Y2O2BrI (space group No. 99), neutral I_Br defect, 48-atom cell, from the pure elements
functional: vdW-DF2
remark: doubtful: it includes the strain energy of another functional's geometry
defect formation energy: 0.80 eV

silver mercury bromide Ag2HgBr4 (space group No. 121)
functional: r2SCAN0
calculated widest gap near the Fermi level: 3.259 eV
calculated gap between filled and empty levels: 3.259 eV

ScNb2O6 (space group P21/c), (001) surface, 11.3 Å film
functional: r2SCAN
surface energy: 0.93 J/m2

tungsten titanium molybdenum selenide W2TiMoSe8 (space group No. 25), neutral Vac_Se defect (next to 2 Ti and 1 W), 24-atom cell
functional: HSE06
remark: doubtful: the average over energy may be far from the value at the Fermi level itself, and can even change the other way
density of states within about 0.4 eV of the Fermi level: 0.092 states/eV per atom

intermetallic Ta3Ni2(110) surface (space group No. 139), 6.7 Å film
functional: HSE06
remark: doubtful: it includes the strain energy of another functional's geometry
surface energy: 2.71 J/m2

YPt3As (space group I4mm), (100) surface, 8.0 Å film
functional: r2SCAN+SOC
work function: 4.01 eV

cobalt oxide CoO (space group No. 186), (11-20) surface, 8.6 Å film
functional: r2SCAN
remark: not the ground state
calculated band gap: 0.00 eV

La2GeI2 (space group No. 166), sheet, 1 layer
functional: HISS
calculated band gap: 0.87 eV

intermetallic Mg2Ir3Zn6(001) surface (space group No. 12), 9.5 Å film
functional: PET-OMAD-S (machine-learned potential)
surface energy: 1.53 J/m2

Ti5In2Sb (space group I4/mmm), neutral Sb-on-In antisite, 32-atom cell, from the pure elements
functional: PBEsol
defect formation energy: -0.27 eV

ordered Hf0.8Ti0.2N(110) surface (space group No. 87), 10.0 Å film
functional: HSE06
remark: doubtful: it includes the strain energy of another functional's geometry
surface energy: 2.40 J/m2

cadmium mercury zinc sulfide CdHg2Zn3S6 (space group No. 156), In_Zn defect (site 1 of 3), 1 in 12
functional: r2SCAN
lattice constant a: 3.989 Å
lattice constant c: 19.98 Å
mean distance from the doped site to its 4 nearest neighbours: 2.530 Å
change in volume per atom: 1.761 %

iron tin lead oxide FeSnPb2O6 (space group No. 146)
functional: r2SCAN+rVV10
density of states within about 0.4 eV of the Fermi level: 0.214 states/eV per atom
spin polarisation near the Fermi level: 98.80 %
largest spin moment on one atom: 3.459 μB

magnesium silver chloride MgAgCl3 (space group No. 148)
functional: r2SCAN+D4
calculated band gap: 3.66 eV

intermetallic CoPt2Ni3(010) surface (space group No. 8), 5.3 Å film
functional: HISS
calculated band gap: 0.00 eV

barium tantalum oxide Ba3Ta4O12 (space group No. 229), Nb_Ta defect, 1 in 8
functional: PBEsol
substitution energy: 0.34 eV